Computed values

Task: estimate the DFT-PBEsol result for BiInAu4 [R3, rhombohedral] (-3% uniaxial strain along [0001]).
Answer: lowest zone-center optical phonon frequency (negative if imaginary) -26.10 cm-1

Q: What does PBE+D3(BJ) give for Sb4As3I3 [Cm, monoclinic] (+3% uniaxial strain along [001])?
A: The density of electronic states g(E) within roughly 0.2 eV on either side of the Fermi level is 0.182 states/eV per atom, the strain energy is 2.920 meV per atom and the uniaxial stress σ (positive in tension) is 1.083 GPa.

Q: What does DFT-PBE give for SbTiO3 [P4mm, tetragonal]?
A: The magnetic moment is 0.16 Bohr magnetons per atom.

Q: What does DFT (LDA) give for BiSbI6 [R3, rhombohedral]?
A: The calculated band-gap energy is 2.03 eV.

Task: estimate the DFT-PBE result for Ruddlesden-Popper Ba2ZrO4 [I4/mmm].
Answer: c33 180.5 GPa, c44 45.71 GPa, VRH Poisson's ratio 0.274, speed of sound (longitudinal, polycrystalline) 5.561 km s⁻¹, polycrystalline transverse sound velocity 3.105 km s⁻¹ and θ_D^el 397.1 K

Task: estimate the DFT-PBEsol result for NbTa2VO8 [Cmm2, orthorhombic] (+1% biaxial strain in the (001) plane).
Answer: magnetic moment 0.26 Bohr magnetons per atom

Q: What does DFT-r2SCAN give for silver subfluoride (Ag2F) [P-3m1]?
A: The ΔE_f is -0.85 eV/atom.
Experimentally, it has a formation enthalpy of -211 kJ/mol (298.15 K).

Q: What does GW (G0W0 from PBE) give for alpha-BeCl2 [Ibam] (+1% biaxial strain in the (100) plane)?
A: The calculated minimum direct band gap is 9.385 eV.